Computed values

[DFT-PBE] AgCu2Sn, (100) surface slab, thickness t ≈ 9 Å (ordered-cell indices), Al substitution at the outermost Sn sites: density of states within about 0.2 eV of the Fermi level = 0.372 states/eV per atom
[WC] trigonal Pt2Rh(0001) [P-3m1], 13.6 Å thick layer: density of states within about 0.2 eV of the Fermi level = 2.053 states/eV per atom
[DFT-r2SCAN] rutile ruthenium dioxide(100), 4.5 Å thick layer: density of states within about 0.2 eV of the Fermi level = 0.857 states/eV per atom
[optB86b-vdW] L12 TiZn3(111) [Pm-3m], 11.1 Å thick layer: density of states within about 0.2 eV of the Fermi level = 0.837 states/eV per atom
[DFT-PBEsol] PtNi3, (111) surface slab, t ≈ 8 Å, outermost Pt atoms replaced with Fe: density of states within about 0.2 eV of the Fermi level = 1.409 states/eV per atom, spin polarisation near the Fermi level = -75.73 %, largest spin moment on one atom = 3.030 μB
[optB86b-vdW] TaMo2 [Fmmm]: density of states within about 0.2 eV of the Fermi level = 0.510 states/eV per atom, mean Fermi velocity = 7.797 10⁵ m/s
[DFT (LDA)] Pt2Al3, (10-10) surface slab, t ≈ 11 Å, outermost Al atoms replaced with Ga: density of states within about 0.2 eV of the Fermi level = 0.322 states/eV per atom
[revPBE] rhombohedral RuCuAl4(11-20) [R-3m], 8.2 Å thick layer: density of states within about 0.2 eV of the Fermi level = 0.474 states/eV per atom